| formula | space group | theory | result |
|---|---|---|---|
| RbLuHfO4 | R3m | HSEsol | calculated band gap Eg 5.47 eV |
| Li2WO4 | Fd-3m | G₀W₀@r2SCAN, before the exciton | calculated G0W0 band gap without excitonic effects 7.59 eV |
| ordered Ta0.5Nb0.5Tc | Fm-3m | r2SCAN | theoretical density 12.20 g/cm^3; energy relative to the most stable decomposition products 1 meV atom⁻¹; cohesive energy per atom 7.23 eV per atom; density of states at the Fermi level 0.28 per eV per atom |
| Ca2Y3Si3 | P6_3/mcm | r2SCAN | theoretical density 3.51 g/cm^3; energy relative to the most stable decomposition products 31 meV atom⁻¹; cohesive energy per atom 4.49 eV per atom; density of states at the Fermi level 0.12 per eV per atom |